Calculated properties

clean Ru(0001), reaction [C4H7O]* + MoCl5 → Cl* + [C4H7O]MoCl4* at a full inhibitor layer of butanal (bound by butanal → C4H7O* + ½ H2; 3.8 per nm²), 1.57 nm² cell / optB88-vdW//r²SCAN+rVV10 (remark: not checked against measurements) / reaction energy before product desorption, relative to the separated reactants: -3.09 eV